DFT results

r²SCAN+U+rVV10 run on MnCl2 (Pnnm) finished: density = 3.16 g/cm³; vs lab value: MnCl2 (scacchite, R-3m): density 2.988 g/cm³ (X-ray)
r²SCAN+U+rVV10 run on RbMnO2 (P21/m) finished: density = 4.65 g/cm³
r2SCAN run on KSnCl3 (Pnma) finished: density = 3.07 g/cm³, energy above competing phases = 8 meV/atom, cohesive energy = 3.20 eV/atom
r²SCAN+U run on Li2VO3 (Fddd) finished: density = 3.67 g/cm³, energy above competing phases = 31 meV/atom
r2SCAN run on NaHg2 (P6/mmm) finished: density = 9.67 g/cm³, energy above competing phases = -35 meV/atom, cohesive energy = 0.94 eV/atom, states at Fermi level = 0.32 per eV per atom; vs lab value: density 9.96 g/cm³ (modified AlB2 type, X-ray density from lattice parameters)
PBE run on YCu5S4 (C2/m), no spin finished: density = 5.15 g/cm³, cohesive energy = 4.03 eV/atom
r²SCAN+rVV10 run on nitronium nitrate (nitrogen pentoxide) (P63/mmc) finished: density = 2.27 g/cm³, energy above competing phases = 32 meV/atom, cohesive energy = 3.58 eV/atom; vs lab value: density 2 g/cm³ (hexagonal, 291 K)
PBE run on AgBrCl4 (C2/c) finished: density = 2.93 g/cm³, energy above competing phases = 58 meV/atom, cohesive energy = 1.77 eV/atom
r2SCAN run on ScCo2 (P63/mmc) finished: density = 6.55 g/cm³, energy above competing phases = -45 meV/atom, cohesive energy = 4.76 eV/atom, states at Fermi level = 0.83 per eV per atom
r²SCAN+rVV10 run on RbFeOBr2 (Pbcm) finished: density = 4.12 g/cm³, energy above competing phases = 29 meV/atom, cohesive energy = 3.87 eV/atom
r²SCAN+rVV10 run on BaCr2As2 (I4/mmm) finished: density = 5.86 g/cm³, energy above competing phases = -56 meV/atom, cohesive energy = 3.92 eV/atom, states at Fermi level = 0.55 per eV per atom
r2SCAN run on Re2SiN3 (P-3m1) finished: density = 11.51 g/cm³, energy above competing phases = 235 meV/atom, cohesive energy = 6.00 eV/atom, states at Fermi level = 0.66 per eV per atom
r2SCAN run on Os3Pt (P63/mmc) finished: density = 22.28 g/cm³, energy above competing phases = 170 meV/atom, cohesive energy = 7.34 eV/atom, states at Fermi level = 0.77 per eV per atom
PBE run on Cs4PdAu2 (I-42d) finished: density = 5.27 g/cm³, energy above competing phases = 21 meV/atom, cohesive energy = 1.97 eV/atom
r²SCAN+rVV10 run on RbHgClF2 (C2/m) finished: density = 5.51 g/cm³, energy above competing phases = 58 meV/atom, cohesive energy = 2.84 eV/atom
r²SCAN+rVV10 run on SrP2O4F4 (P4/nbm) finished: density = 3.09 g/cm³, energy above competing phases = -13 meV/atom, cohesive energy = 5.14 eV/atom
r2SCAN run on rhombohedral BaBiO3 (R-3) finished: density = 7.90 g/cm³, cohesive energy = 4.56 eV/atom; vs lab value: BaBiO3 (orthorhombic): density 7.88 g/cm³
r²SCAN+U run on iron oxychloride (Pmmn) finished: density = 3.46 g/cm³; vs lab value: density 3.606 g/cm³ (single crystal, X-ray density)
r2SCAN run on U2O2Se (P-3m1) finished: density = 10.35 g/cm³, energy above competing phases = -90 meV/atom, cohesive energy = 6.71 eV/atom, states at Fermi level = 0.04 per eV per atom
r²SCAN+rVV10 run on MnSbSe2Br (Pnma) finished: density = 5.48 g/cm³, energy above competing phases = -15 meV/atom, cohesive energy = 3.34 eV/atom
r²SCAN+rVV10 run on CuMn2InTe4 (I-42m) finished: density = 5.48 g/cm³, energy above competing phases = 14 meV/atom, cohesive energy = 3.39 eV/atom
r²SCAN+rVV10 run on CsSnBr3 (Pna21) finished: density = 4.30 g/cm³, energy above competing phases = 0 meV/atom, cohesive energy = 3.09 eV/atom
r2SCAN run on Ac2Pt3Si5 (Ibam) finished: density = 10.30 g/cm³, energy above competing phases = -7 meV/atom, cohesive energy = 5.72 eV/atom, states at Fermi level = 0.29 per eV per atom
r²SCAN+rVV10 run on cubic RbGeBr3 (Pm-3m) finished: density = 4.07 g/cm³, energy above competing phases = 26 meV/atom, cohesive energy = 3.03 eV/atom